First-principles data

Formula & Symmetry & Method & Bulk modulus B_0 [GPa] \\
\hline
Pd4Au & Immm & EAM (force field) & 184 \\